crystal & case & functional & remark & thermodynamic transition level ε(+1/-1) relative to the valence band maximum of amorphous Al$_2$O$_3$ [eV] \\
\hline
interstitial H atom in the vicinity of the a-Al$_2$O$_3$/a-SiO$_2$ interface & d = 5.1 Å from interface 1 into a-SiO$_2$, bonding: 1 O (q = +1), 1 Si (q = -1) & r2SCAN & one site in one model; its depth differs with its charge; the same calculation in HSE06 missed its lab check & 2.84 \\